## hexagonal LiKSO4
HSE06 results
theoretical smallest valence-to-conduction band separation at the same k-point: 7.36 eV
theoretical SOC-corrected band gap: 7.28 eV

## Au2K4IBr (space group P2/m)
HSE06 results
theoretical smallest valence-to-conduction band separation at the same k-point: 3.17 eV
theoretical SOC-corrected band gap: 3.11 eV
theoretical smallest direct gap including spin–orbit coupling (SOC): 3.11 eV

## Bi3Mg4K (space group P4/mmm)
HSE06 results
theoretical smallest valence-to-conduction band separation at the same k-point: 0.93 eV
theoretical SOC-corrected band gap: 0.31 eV
theoretical smallest direct gap including spin–orbit coupling (SOC): 0.44 eV

## Ta2CrO6 (space group P-1)
HSE06 results
theoretical smallest valence-to-conduction band separation at the same k-point: 1.18 eV
theoretical SOC-corrected band gap: 1.16 eV